According to LAK on r2SCAN geometries, a Ga atom (bonded to 5 O at 1.87 to 1.98 Å) (the lower in coupling of 2 such) in amorphous InGaO_x (In/Ga = 1/2) (defect-free, quenched sample 7) (remark: such values missed their lab check; a learned potential made the glass) has a ⁷¹Ga quadrupole coupling constant (C_Q) of 10.3 MHz.

At the r2SCAN meta-GGA level, a Ga atom (neighbours O at 1.83, 1.85 and 1.95 Å; H at 1.52 Å; nearest metal Ga at 2.72 Å; 1.52 Å from the defect) at an O vacancy holding one H (charge -1; as H on metal; the missing O was bonded to 3 Ga; nearest metals Ga at 1.6 Å, Ga at 1.7 Å, Ga at 2.2 Å, Zn at 3.3 Å and Ga at 3.5 Å) in amorphous Ga-Zn oxide (Ga:Zn = 2:1) (remark: such values missed their lab check; a learned potential made the glass; metals trap two of the electrons) shows a ⁷¹Ga quadrupole coupling constant (C_Q) of -34.1 MHz and a quadrupole asymmetry parameter η of 0.80.

At the LAK on r2SCAN geometries level, a Ga atom (bonded to 4 O; 3.70 Å from the defect) at an O vacancy holding two H (charge +2; as one H on metal and a hydroxyl; the missing O was bonded to 3 Ga; nearest metals Ga at 1.9 Å, Ga at 2.0 Å, Ga at 2.4 Å, In at 3.3 Å and Ga at 3.3 Å) in amorphous InGaO_x (In/Ga = 1/1) (remark: such values missed their lab check; a learned potential made the glass) shows a ⁷¹Ga quadrupole coupling constant (C_Q) of 18.9 MHz.

At the HSE06 on r2SCAN geometries level, a Ga atom (with a share of the trapped electrons; neighbours O at 1.84, 1.92 and 1.98 Å; nearest metal Ga at 2.40 Å; 1.66 Å from the defect) at an O vacancy holding one H (charge -1; as H on metal; the missing O was bonded to 3 Ga; nearest metals Ga at 1.6 Å, Ga at 1.7 Å, Ga at 2.1 Å, Ga at 3.2 Å and Ga at 3.6 Å) in amorphous GaZnO_x (Ga/Zn = 5/1) (remark: such values missed their lab check; a learned potential made the glass; metals trap two of the electrons) shows a ⁷¹Ga quadrupole coupling constant (C_Q) of -28.9 MHz and a quadrupole asymmetry parameter η of 0.63.